First-principles data

compound, system, functional, remark, result
B_C near the 4H-SiC(11-20)/SiO2 interface, "interface 1, 2.2 Å inside the 4H-SiC", TASK, one site in one model; includes a wider rearrangement of the stack; the same calculation in HSE06 missed its lab check, defect level (+1/-1) above EV of 4H-SiC 0.80 eV
silicon vacancy close to the interface between an Al2O3 overlayer and 4H-SiC(0001), "1.4 Å from the Al2O3/4H-SiC(000-1) interface (C face, interface 2), on the SiC side, site bonded to 4 C", TASK, one site in one model; a metastable level in HSE06; the defect moves or rebonds away from this site; includes a wider rearrangement of the stack; not converged with the cell's size; the same calculation in HSE06 missed its lab check, defect level (+2/+1) above EV of 4H-SiC 2.46 eV